First-principles data

Calculations on a (100)-oriented Mo5V4 surface [I4/mmm, #139] (9.1 Å thick layer) with r2SCAN+SOC yield a work function of 3.78 eV.

With DFT (LDA), we obtain for iodine replacing sulfur (site 4 of 4) in BiS2 [C2/m, #12] (substituted fraction x = 1/24) a net spin magnetic moment per cell of 0.998 Bohr magnetons and a highest spin magnetic moment among all atomic sites of 0.307 Bohr magnetons.

Calculations on YFBr2 [Immm] with HSEsol yield a calculated direct gap E_g,dir of 4.994 eV.

With hybrid DFT (HSE06), we obtain for Ag2Al2S3Te [C2, #5] a length of lattice vector a of 12.07 Å, a cell parameter along the b axis of 5.825 Å, a unit cell dimension c of 6.033 Å and an angle β between the conventional lattice vectors a and c of 117.5 °.

Calculations on cobalt replacing zinc in chalcopyrite As2SiZn [I-42d, #122] (substituted fraction x = 1/8) with DFT (PBEsol) yield a net spin magnetic moment per cell of 2.927 Bohr magnetons and a highest spin magnetic moment among all atomic sites of 1.809 Bohr magnetons.

Calculations on a neutral gallium self-interstitial in AlAs5Ga5Sb [Pm, #6] (vs. pure elements, 24 atoms/cell) with PBEsol+D3 (remark: doubtful: it includes the strain energy of another functional's geometry) yield a defect formation enthalpy ΔH_f of 1.95 eV.

With DFT (PBEsol), we obtain for Au substituting for Pt (8-fold site) in YPt3As [I4mm] (1 in 15) a ΔE_sub of 0.89 eV.

With MS-B86bl, we obtain for Pd14BiPbAs4 [Cmmm] a formation enthalpy of -0.37 eV atom⁻¹.

With HISS, we obtain for the (100) surface of Sc4Bi2O [I4/mmm] (8.6 Å film) (remark: doubtful: it includes the strain energy of another functional's geometry) a surface formation energy of 0.90 J/m^2.

With DFT (LDA), we obtain for a neutral titanium-on-tellurium antisite (next to 2 Ni and 2 Ti) in Ni2Te3Ti [P21/m, #11] (vs. pure elements, 24 atoms/cell) (remark: doubtful: it includes the strain energy of another functional's geometry) a defect formation enthalpy ΔH_f of 2.79 eV.

With PBEsol+DMFT, we obtain for antimony replacing niobium in ilmenite-type LiNbO3 [R-3, #148] (substituted fraction x = 1/8) a largest persistent d-electron local moment in the paramagnet of 0.062 Bohr magnetons and a maximum equal-time d-shell moment of 1.366 Bohr magnetons.

With r2SCAN+D3(BJ), we obtain for a sheet of CoNbTe2 [P3m1, #156] (1-layer-thick film) a calculated E_gap of 0.45 eV.